{"compound": "amorphous WO3 with 4.1 OH per nm² (a model of tungsten's native oxide) versus amorphous SiO2 with 4.1 OH per nm²", "system": "initial uptake of Hf(NO3)4 with no inhibitor, precursor at 10 Pa", "method": "transition-state theory on rev-vdW-DF2//r2SCAN+rVV10 (no better than guessing on published processes)", "remark": "this method missed its lab check on sticking probabilities; first steps on ideal surfaces, not a film's selectivity; one patch of a glass that a learned potential made; the slab has a lower form; this approach missed its lab check on selectivity; uptake on oxidised W may be too high", "log10(rate on oxidised W / rate on SiO₂) at 150 °C": 4.7, "log10(rate on oxidised W / rate on SiO₂) at 250 °C": 5.0, "log10(rate on oxidised W / rate on SiO₂) at 350 °C": 4.9}